Simulation summary

formula; space group; system; method; remark; result
LiZnH₂; P4/mmm; lattice fixed to that of AgZnH₂; r2SCAN meta-GGA; -; "electronic density of states near the Fermi level (within about 0.2 eV) 0.194 states/eV per atom; mean Fermi speed 9.376 10⁵ m/s"
HfS₂; -; 2D sheet, uniaxial strain of +3% in the sheet plane, transverse to the shortest primitive vector; r²SCAN+rVV10; -; lowest optical phonon frequency at Γ (imaginary shown as negative) 146.1 1/cm
Nb₂Se₅; I4/mmm; -; DFT-LDA; -; calculated bandgap 0.00 eV
NbVSe₅; Cm; -; DFT (PBEsol); -; volume per atom 26.8 Å³/atom
InAlAsP; Pmn2₁; -; DFT (PBEsol); -; lowest optical phonon frequency at Γ (imaginary shown as negative) 61.44 1/cm
TiVCo2; Pmm2; -; SevenNet-0 (machine-learned potential); -; volume per atom 12.5 Å³/atom
BaGe₂V₂O₈; P3̄m1; -; r2SCAN meta-GGA; -; maximum site-projected spin moment 1.810 μB
Ti₃VO₈; Immm; -; WC; -; maximum site-projected spin moment 0.700 μB
BaCdPF; P4/nmm; (001) in-plane biaxial strain of +4.5%; DFT-LDA; without LO-TO splitting; highest phonon wavenumber at q = 0 (without LO–TO splitting) 281 1/cm
hcp Li; P63/mmc; +1% uniaxial strain along [11-20]; optB88-vdW; -; lowest optical phonon frequency at Γ (imaginary shown as negative) 130.2 1/cm
GeSi₃O₈; C2; under 4 GPa; rigid-ion Morse (force field); -; lowest optical phonon frequency at Γ (imaginary shown as negative) 96.55 1/cm
Mg₄TiSiO₈; F4̄3m; -; DFT (PBEsol); -; volume per atom 10.0 Å³/atom
CdMgTe₂; P3m1; -; DFT (PBE); -; calculated bandgap 1.39 eV
Cs2Se; Pnma; -; PBE+D3(BJ); -; volume per atom 43.4 Å³/atom
PbZnO₂; P2₁/m; -; rVV10; -; directionally averaged hole effective mass (harmonic mean) 0.883 m_0
CaHgF₃; R3c; -; r2SCAN meta-GGA; -; electronic density of states near the Fermi level (within about 0.2 eV) 0.452 states/eV per atom